Calculated properties

Formula; Space group; System; Method; K_0 [GPa]
hexagonal ThFe2H2; P6/mmm, #191; -; PET-OMat-S (machine-learned potential); 109
Ca2TeO5; C2/c; -; SevenNet-0 (machine-learned potential); 89
tetragonal Sr2PbTiO6; P4/mmm, #123; -; PBEsol; 151
TaW4; C2/m; -; EAM (force field); 284
perovskite Sc3AlN; -; constrained to the Sc3InN lattice; MACE-MPA-0 (machine-learned potential); 87
tetragonal MgMnSe2; I4_1/amd, #141; -; SevenNet-0 (machine-learned potential); 63
rhombohedral BAlAsSb; R3m, #160; -; PBE+D3; 77
hexagonal CrP; P6_3/mmc, #194; starting prototype: NiAs; PBEsol; 216